Computed values

Task: estimate the r2SCAN+rVV10 result for the reaction O-SiMe2(NMe2)* + O → O-SiOMe(NMe2)* + Me (ligand's substitution by a radical; following O-H* + SiMe2(NMe2)2 → O-SiMe2(NMe2)* + HNMe2; the grafted Si is bonded to one O of the surface) on α-cristobalite SiO2(101) with 4.9 single silanols per nm² (1.63 nm² cell).
Answer: length of the new Si-O bond in the product 1.56 Å